Computed values

β-gallia, Pt substitutional on Ga, charge 0, spin 1/2, on the Ga site with 6 O at a mean 2.00 Å, about C1 symmetry, nucleus: Pt with 6 O at 2.01 to 2.29 Å, part of the defect and with the most spin by DD-PBE0 on HSE06 geometries (remark: transition-metal guests' couplings missed their lab check; the orbital term is left out, and may be large) => b(¹⁹⁵Pt) (A_∥ = a_iso + 2b) 249 MHz
bare rutile TiO2(110), Mo atom (in F4Mo; bonded to 4 F, and to 2 O of the surface) of reacted MoF6 (split into F4MoO (with O from the slab, on O and Ti) and 2 × F (on Ti)), coverage 0.87 per nm² by r²SCAN ΔSCF on r²SCAN+rVV10 geometries (remark: its lab check passed, but had no case like this; its calibration, in a metal, may not carry over; other products may be lower; less sure, as electrons probably drifted into a level that the hole pulls down; functionals disagree widely; less sure for a transition metal in a compound) => binding energy E_b of the molybdenum 3d5/2 level with respect to the vacuum level of the surface without adsorbates (calibrated to one measured line) 239.01 eV
indium(III) phosphide (InP) (F-43m), ordered alloy formed by replacing 1 out of every 8 In atoms with Mg, charge-neutral In7MgP8 cell with F-43m symmetry by RPBE => average lattice parameter a referred to the host unit cell 6.000 angstrom
amorphous 3:1:1 indium-gallium-zinc oxide, In atom (with a share of the trapped electrons; neighbours O at 2.01, 2.15, 2.17 and 2.36 Å; nearest metal Ga at 2.63 Å; 1.63 Å from the defect) at an O vacancy with one H 4.0 Å away (charge -1; as H on metal; the missing O was bonded to 2 In and 2 Zn; the metals nearest to the vacant site are Ga at 1.6 Å, In at 1.6 Å, Zn at 2.1 Å, Ga at 3.2 Å and Zn at 3.4 Å) by LAK ΔSCF on r²SCAN geometries (remark: not checked against measurements; a learned potential made the glass; it may ionize in a larger cell; metals trap two of the electrons, and in HSE06 such forms are almost never as stable as charge +1; without the cell's charged background, about 0.2 eV higher per unit of positive charge) => In 3d core-level shift (CLS) from the mean In binding energy in the pristine film -0.84 eV
hydroxylated bixbyite In2O3(111), with 3.4 bridging OH per nm², surface In atom (bonded to 5 O; 1.3 Å below the adsorbate-free surface's top heavy atom) beside reacted SiMe3Cl (split into C3H9Si (on O) and Cl (on In)), coverage 0.56 per nm² by PBEsol ΔSCF on r²SCAN+rVV10 geometries (remark: its lab check passed, but had no case like this; its calibration, in a metal, may not carry over; other products may be lower) => binding energy E_b of the indium 3d5/2 level with respect to the vacuum level of the surface without adsorbates (calibrated to one measured line) 448.43 eV
the gas-phase abstraction Co(tmeda)Cl2 + Cl → Co(CH3N(CH3)CH2CHN(CH3)CH3)Cl2 + HCl, tmeda: tetramethylethylenediamine by r²SCAN-D4 on a saddle from the learned potential OrbMol-v2 (remark: not checked against measurements; DFT didn't confirm this saddle) => triplet-path TS energy relative to the isolated reactants (electronic, no ZPE) -61.5 kJ/mol
Cl transfer to the surface (SiHCl3* → SiHCl2* + Cl*) on the Si-terminated (112) slab of tetragonal WSi2 with a preadsorbed O layer of 12.9 atoms nm⁻², surface cell area 1.24 nm² by rev-vdW-DF2 (remark: the surface itself rearranges; may include a further rebuilding of the surface; the barrier may be too low, as DFT didn't follow the whole path) => length of the breaking Si-Cl bond in the transition state 3.07 angstrom, modulus of the imaginary harmonic frequency of the transition structure on a rigid slab 23 cm^-1, Bader charge on the adsorbate in the transition state (net) -0.59 e, ZPE(TS) − ZPE(reactant state) -0.06 eV
atomic H adsorbed on Al-terminated RuAl(100) precovered with 14.9 Al per nm², 1.07 nm² cell by r²SCAN+rVV10//rev-vdW-DF2 (remark: the same calculation in rev-vdW-DF2 missed its lab check on clean surfaces; the layer is metastable) => formation energy relative to H2(g) -0.29 eV, ΔΔE_ads vs. clean surface (positive = weaker binding) -0.19 eV
SiO2-on-Si3N4 structure, Si atom (bonded to 3 N at 1.60 to 1.68 Å; 2.1 Å from the defect's centre; 6.6 Å into the amorphous Si3N4 from the interface) at an N vacancy (charge 0; spin moment 1 μB; 6.2 Å into the amorphous Si3N4 from the interface) in a stack by HSE06 ΔSCF (remark: atoms' shifts narrowly missed their lab check; one small model of the interface; the mean of any spin-split line; the frozen core made Si's shifts 12% too large in test molecules) => defect-induced shift in the Si 2p binding energy of the same atom -0.45 eV
bare m-ZrO2(-111) surface, N atom (in C2H6N; bonded to 2 C, and to Zr of the surface; N-C 1.43 to 1.45 Å, N-surface Zr 2.13 Å) of the adsorbed product of the step Hf(NMe2)3* → Hf(NMe2)2* + NMe2* (earlier: Hf(NMe2)4 dissociates at its bond to NMe2), 0.75 nm⁻² coverage by PBEsol ΔSCF on r²SCAN+rVV10 geometries (remark: its lab check passed, but had no case like this; the product may have lower forms) => binding energy E_b of the nitrogen 1s level with respect to the vacuum level of the surface without adsorbates (calibrated to one measured line) 402.83 eV
α-cristobalite SiO2(101) slab with single (Q3) silanols at a coverage of 4.9 nm⁻², Sb atom (in C2H7NOSb; bonded to O and N, and to O of the surface) of the adsorbed product of the step O-Sb(NMe2)2* + H2O → O-Sb(NMe2)(OH)* + HNMe2 (earlier: Sb(NMe2)3 binds at O-H and loses NMe2 as HNMe2), 0.61 nm⁻² coverage by r²SCAN+rVV10 (remark: the product may have lower forms) => Sb–O bond length 1.98 angstrom, Sb–N bond length 2.04 angstrom, bond length between adsorbate Sb and surface O 1.95 angstrom, vertical distance above the highest heavy atom of the adsorbate-free surface 1.4 angstrom
zinc-blende ZnSe (F-43m), interstitial Se, in its lowest form at each charge by r2SCAN meta-GGA (remark: not checked against measurements) => relaxation volume ΔV_rel of the 0 charge state 29.4 Å³, (dE_f/dε_∥)_min over orientations, (001) biaxial strain, tension positive, q = 0 -156 meV/%, upper bound over defect orientations of the formation energy change per unit tensile biaxial strain in the (001) plane, defect charge 0 -49 meV/%, minimum ∂E_form/∂ε over orientations, uniaxial tension along [110] with lateral relaxation, charge state 0 -79 meV/%, strain derivative of the defect formation energy for uniaxial stress along [110] (tensile strain positive), charge state 0, maximum over defect orientations -25 meV/%
product complex of the gas-phase protolysis ReF6 + CH3CH(CH3)OH → Re(CH3CH(CH3)O)F5 + HF, spin-1/2 state by r²SCAN-D4//ωB97X-D3(BJ) (remark: not checked against measurements; strong spin-orbit coupling is left out) => H − H(separated reactants) at 298 K -80.1 kJ/mol
Si-rich a-SiN:H with 13 at.% H (Si52N56H16 model), reaction Si-H + H2 → Si-H + H2 of one molecule with one Si-H bond, at one 1.49 Å bond picked for a low transition state, with the attacked Si bonded to 1 H, 2 N and 1 Si, and the leaving H to 1 Si by PBE0-D3(BJ) on r²SCAN+rVV10 geometries (remark: the glass is a bond-switching model) => calculated supercell bandgap at the Γ point prior to insertion of the molecule 4.08 eV, calculated supercell band gap at Γ with the unreacted molecule nearby 4.08 eV, calculated supercell bandgap at the Γ point in the transition state 4.10 eV, calculated Γ-point band gap of the product supercell 4.08 eV
reaction Sc(N(CH3)2)3* → Sc(N(CH3)2)2* + N(CH3)2* on Al/Sc-terminated Al3Sc(111) precovered with 10.3 H per nm², surface cell area 2.03 nm² by rev-vdW-DF2 (remark: this method missed its lab check on clean surfaces' barriers; the surface itself rearranges) => forward barrier E_a,fwd, referenced to the adsorbed reactant 0.96 eV
cation-codoped polar orthorhombic HfO2 containing Si (6.25% of cation sites) and Sn (6.25% of cation sites), no applied stress, Hf28Si2Sn2O64 quasirandom supercell (one configuration), homogeneous reversal via polar-spacer layer interchange by r²SCAN+rVV10 (remark: the polar phase is strongly distorted) => average anion displacement relative to the cations 0.352 angstrom, effective charge of an anion over its travel -1.90 e